Y on Ga's site in wurtzite GaN (space group P63mc) was studied in DD-RSH-CAM, where its nearest-neighbour distance d_NN of Y (neighbour: N), charge 0 equals 2.15 angstrom and its off-center distance of the Y dopant, charge state 0 equals 0.03 angstrom.

Within DFT-HSE06, Y on B's site in h-BN (space group P63/mmc) is found to have a nearest-neighbour distance d_NN of Y (neighbour: N), charge +1 of 2.09 angstrom, an off-center distance of the Y dopant, charge state +1 of 1.24 angstrom, a nearest-neighbour distance d_NN of Y (neighbour: N), charge 0 of 2.07 angstrom, an off-center distance of the Y dopant, charge state 0 of 1.07 angstrom, a nearest-neighbour distance d_NN of Y (neighbour: N), charge -1 of 2.11 angstrom and an off-center distance of the Y dopant, charge state -1 of 1.13 angstrom.

Y(Al) in monoclinic ordered Ga₀.₁₂₅Al₀.₈₇₅N (space group Cm) (ordered alloy, Wyckoff position 2a, coordinated by 4 N at an average distance of 1.90 Å) was studied in DFT-r2SCAN, where its nearest-neighbour distance d_NN of Y (neighbour: N), charge +1 equals 2.14 angstrom, its off-center distance of the Y dopant, charge state +1 equals 0.16 angstrom, its nearest-neighbour distance d_NN of Y (neighbour: N), charge 0 equals 2.16 angstrom and its off-center distance of the Y dopant, charge state 0 equals 0.06 angstrom.

Within DFT-HSE06, Y(Al) in monoclinic Al₇BN₈ (space group Cm) (chemically ordered alloy, 4b site, 4 N neighbors, mean bond length 1.90 Å) is found to have a nearest-neighbour distance d_NN of Y (neighbour: N), charge +3 of 2.15 angstrom, an off-center distance of the Y dopant, charge state +3 of 0.37 angstrom, a nearest-neighbour distance d_NN of Y (neighbour: N), charge +2 of 2.14 angstrom, an off-center distance of the Y dopant, charge state +2 of 0.33 angstrom, a nearest-neighbour distance d_NN of Y (neighbour: N), charge 0 of 2.12 angstrom and an off-center distance of the Y dopant, charge state 0 of 0.08 angstrom.

Within DD-RSH-CAM, Y on Si's site in α-Si3N4 (space group P31c) (on the 6c site with 4 N neighbours at a mean 1.74 Å) is found to have a nearest-neighbour distance d_NN of Y (neighbour: N), charge 0 of 2.18 angstrom, an off-center distance of the Y dopant, charge state 0 of 1.95 angstrom, a nearest-neighbour distance d_NN of Y (neighbour: N), charge -1 of 2.08 angstrom and an off-center distance of the Y dopant, charge state -1 of 0.18 angstrom.